DFT-HSE06 gives the (11-20) surface of SrHOI (P63mc) (4.2 Å film) an ionization potential of 6.8 eV. r2SCAN+D3(BJ)-ATM gives a sheet of In5GaSe3S3 (Cm) (2 layers) (remark: doubtful) an ionization potential of 6.1 eV.